Calculated properties

Within MS-B86bl, substitutional Pt on the Au site (Pt<sub>Au</sub>) (site 2 of 3) in Au<sub>6</sub>Si (P4/mmm, #123) (sublattice concentration 1/24) is found to have a density of states N(E) averaged over approximately E<sub>F</sub> ± 0.4 eV of 0.347 states/eV per atom.

Ca<sub>4</sub>Zn<sub>2</sub>N<sub>2</sub>BiSb (I4/mmm, #139) was studied in TM, where its average volume per atom equals 20 Å³/atom.

Within r2SCAN+rVV10, substitutional Cl on the S site (Cl<sub>S</sub>) (site 2 of 4) in TaMoS<sub>2</sub>Te<sub>2</sub> (P3m1, #156) (sublattice concentration 1/12) is found to have a density of states N(E) averaged over approximately E<sub>F</sub> ± 0.4 eV of 0.464 states/eV per atom, a spin polarization ratio near the Fermi energy of 2.72 %, a total magnetic moment per cell of 0.279 μ_B and a maximum site-projected spin moment of 0.339 μ_B.

Within PBEsol+SOC, CaMn<sub>2</sub>Bi<sub>2</sub> (P2<sub>1</sub>/m, #11) (remark: not the ground state) is found to have a magnetic moment per atom of 1.4 μ_B/atom.

Substitutional Hf on the Ta site (Hf<sub>Ta</sub>) (4-fold site) in Ta<sub>5</sub>B<sub>2</sub>P (Fmmm, #69) (sublattice concentration 1/20) was studied in DFT (LDA) (remark: doubtful: it includes the strain energy of another functional's geometry), where its substitution energy E<sub>sub</sub> equals 0.5 eV.

A neutral Ru-on-Ni antisite defect (Ru<sub>Ni</sub>) in RuIr<sub>6</sub>Ni (P4/mmm, #123) (pure-element reservoirs, 32-atom supercell) was studied in DFT (r2SCAN), where its defect formation energy equals -0.4 eV.

VSnS<sub>2</sub>Se<sub>2</sub> (P2/m, #10) was studied in PBEsol+SOC, where its density of states N(E) averaged over approximately E<sub>F</sub> ± 0.2 eV equals 0.574 states/eV per atom, its maximum site-projected spin moment equals 0.849 μ_B and its largest orbital moment magnitude on any atom equals 0.026 μ_B.

The (101) facet of CaV<sub>2</sub>Ga<sub>4</sub> (I4/mmm, #139) (8.1-Å-thick slab) was studied in rMS-RPBEl, where its work function φ equals 4.4 eV.

The (101) facet of Pd<sub>2</sub>CuAl<sub>3</sub> (P4/mmm, #123) (8.6-Å-thick slab) was studied in DFT (r2SCAN), where its mean nearest-neighbour distance equals 2.539 Å, its geometric slab thickness excluding atomic radii equals 7.531 Å and its minimum interatomic distance equals 2.502 Å.

The (010) surface of Mg2HfO4 (C2/m) (8.2 Å film) was studied in hybrid DFT (HSE06), where its mean nearest-neighbour distance equals 1.937 Å, its geometric slab thickness excluding atomic radii equals 6.916 Å and its minimum interatomic distance equals 1.875 Å.

The (11-20) facet of Hf<sub>4</sub>AlC<sub>2</sub>Te (P-6m2, #187) (8.4-Å-thick slab) was studied in v2-sregTM, where its work function φ equals 3.7 eV.

Substitutional vanadium on the Ti site (site 1 of 2) in hexagonal BaTiO<sub>3</sub> (sublattice concentration 1/6) was studied in optB86b-vdW, where its total magnetic moment per cell equals 1 μ_B and its maximum site-projected spin moment equals 0.843 μ_B.

Within DFT-PBEsol, the (100) facet of Si<sub>2</sub>C (I-4m2, #119) (4.9-Å-thick slab) is found to have a surface energy of 1.8 J/m^2.

Within hybrid DFT (HSE06), a (001) film of WAl (about 12 Å thick ({100} on the underlying cubic axes), with Si for the outermost Al) is found to have a calculated energy band gap of 0.0 eV.

The (110) surface of MgZrPdAg (F-43m) (13.9 Å film) was studied in hybrid DFT (HSE06), where its density of states N(E) averaged over approximately E<sub>F</sub> ± 0.2 eV equals 0.474 states/eV per atom.

Substitutional S on the P site (S<sub>P</sub>) in Pd<sub>5</sub>CdP (P4/mmm, #123) (sublattice concentration 1/4) was studied in SevenNet-0 (machine-learned potential), where its substitution energy E<sub>sub</sub> equals 1.3 eV.

The (010) surface of SrSbS2I (P21/m) (15.7 Å film) was studied in TASK, where its ionization potential equals 5.4 eV.

The (100) facet of CoPSe (P2<sub>1</sub>/c, #14) (11.1-Å-thick slab) was studied in DFT (r2SCAN), where its surface energy equals 0.6 J/m^2.

A (100)-oriented slab of Ta<sub>4</sub>W (thickness ≈ 7 Å, indexed as {210} in the underlying cubic cell, Nb substituted for the outermost Ta) was studied in DFT (r2SCAN), where its density of states N(E) averaged over approximately E<sub>F</sub> ± 0.2 eV equals 0.927 states/eV per atom.

Within DFT (r2SCAN), Pb substituting for Sb (4-fold site) in Sr2Ag4BiSb3 (P-4m2) (1 in 12) is found to have a density of states N(E) averaged over approximately E<sub>F</sub> ± 0.4 eV of 0.237 states/eV per atom.

Within DFT-PBEsol, the (100) facet of Hf<sub>5</sub>C<sub>4</sub>N (I4/m, #87) (10.9-Å-thick slab) is found to have a work function φ of 3.6 eV.

The (110) facet of TiPt<sub>2</sub>Cu (P4/mmm, #123) (4.6-Å-thick slab) was studied in DFT (r2SCAN), where its work function φ equals 4.7 eV.

Within r2SCAN+D3(BJ), substitutional Sn on the Sb site (Sn<sub>Sb</sub>) (10-fold site) in RbKAuSb (Amm2, #38) (sublattice concentration 1/8) is found to have a substitution energy E<sub>sub</sub> of 1.3 eV.

Within DFT (LDA), the (101) facet of PdS (P4<sub>2</sub>/mmc, #131) (12.1-Å-thick slab) is found to have a CBM depth below vacuum of 5.7 eV.